Calculated properties

Si(100)(2×1) with 0.5 ML OH and 0.5 ML H paired on each dimer, with OH confined to one side of the row, O atom (in a molecule with no bond to the surface; bonded to S; accepting an H bond from O; one of 2 alike) of intact adsorbed MeSO3H, adsorbed at an areal density of 0.85/nm² by HSE06 ΔSCF on r2SCAN+rVV10 geometries (remark: not checked against measurements; the surface is metastable, as it has a lower form; at best metastable, as a reacted form is lower) => core-level shift (CLS) of O 1s with respect to O bound to S in the free methanesulfonic acid molecule -1.24 eV
reaction of HF with Ti(OH)F2–OTi(OH)3 (model compound for TiO2) that cleaves the Ti–O linkage in aqueous solution, 3 added explicit waters, c(etchant) = 1 mol/L, via initial addition of the new group to the metal by ωB97M-V/SMD//B3LYP-D4 (remark: this method missed its lab check; includes the metal's uptake of water; the metal may hold too few waters; forms with a further bridge, which can be much lower, were left out) => electronic energy of the entrance-channel complex relative to the separated-reactant asymptote -88.0 kJ mol⁻¹, E_el(TS1) − E_el(separated reactants) for Ti–F bond formation with H transfer -79.6 kJ mol⁻¹, electronic energy of the uncleaved intermediate with a new non-water group attached to the metal, relative to the sum of the isolated reactant energies -137.0 kJ mol⁻¹, product complex (PC) electronic energy relative to infinitely separated reactants -99.8 kJ mol⁻¹
amorphous In2O3, H atom (neighbours In at 1.83 Å (which has 4 O), In at 2.13 Å (5 O), In at 2.39 Å (4 O); nearest O at 2.76 and 2.79 Å) at an O vacancy holding one H (charge +1; as H on metal; the missing O was bonded to 4 In; nearest metals In at 2.0 Å, In at 2.3 Å, In at 2.4 Å, In at 2.8 Å and In at 4.0 Å) by HSE06 on r2SCAN geometries (remark: such values missed their lab check, which had only other elements; a learned potential made the glass) => ²H quadrupole coupling constant C_Q 0.041 MHz, asymmetry parameter η of the electric field gradient tensor 0.50
wurtzite zinc oxide, lithium-sodium pair (Li_Zn–Na_Zn), charge -1, spin 1/2, about C1 symmetry, nucleus: O with 4 Zn at 1.95 to 1.99 Å, 3.0 Å from the atom with the most spin by r2SCAN on HSE06 geometries (remark: in a test radical the isotropic part was over 25% off the all-electron value) => isotropic hyperfine interaction with the oxygen-17 nucleus -3.29 MHz, ¹⁷O anisotropic HFCC A_aniso (A∥ = A_iso + 2A_aniso) -6.52 MHz
reaction Ru(acac)2(CO)2(g) + 1/2 Si2H6(g) → Ru(s) + SiH3OC(CH3)(CHC(CH3)(O))(g) + 7/2 CHCOH(g) + 1/4 O2(g), acac: acetylacetonate by rev-vdW-DF2 (remark: this method missed its lab check, putting depositions too far uphill) => reaction energy without zero-point or thermal corrections 11.14 eV, reaction free energy ΔG(T = 200 °C, p_i = 1 bar for each gas) 8.02 eV, reaction free energy ΔG(T = 300 °C, p_i = 1 bar for each gas) 7.44 eV, reaction free energy ΔG(T = 400 °C, p_i = 1 bar for each gas) 6.85 eV
anatase titanium dioxide, magnesium-yttrium pair (Mg_Ti–Y_Ti), most favourable atomic arrangement for each defect charge by HSE (remark: not checked against measurements) => lowest principal value of the elastic dipole tensor for q = -1, E_F = E_VBM (positive = expansive) 25.4 eV, P_2 (principal elastic dipole components ordered P_1 ≤ P_2 ≤ P_3, positive = expansive), q = -1, E_F = E_VBM 27.3 eV, largest eigenvalue of the defect force-dipole tensor at charge -1, with the Fermi level at the valence band edge (positive when the defect expands the lattice) 28.2 eV
hydroxylated α-cristobalite SiO2(101) with 4.9 single silanols per nm², reaction O-Zr(C5H5)(NMe2)2* + O3 → O-Zr(C5H5)(NMe2)(NMeCH2-OOOH)* (oxidant's insertion; following O-H* + ZrCp(NMe2)3 → O-Zr(C5H5)(NMe2)2* + HNMe2; the grafted Zr is bonded to one O of the surface), cell cross-section 1.63 nm² parallel to the surface by rev-vdW-DF2//r2SCAN+rVV10 (remark: not checked against measurements) => reaction energy relative to the separated reactants -2.38 eV
self-trapped holes (a peroxide at charge +2) in amorphous In-Ga-Zn oxide (In:Ga:Zn = 5:1:3), within a few Å of an O site at the valence band maximum, originally coordinated to one Zn (1.89 Å) and three In (2.07, 2.24, 2.24 Å) by r²SCAN (remark: a learned potential made the glass; not checked against measurements, and a related check on crystals missed; a single hole may be bound too weakly; one site in one model; the holes would rather be in the valence band) => transition level ε(2+/+) measured down from the CBM 1.22 eV, transition level ε(2+/+) measured from the VBM -0.36 eV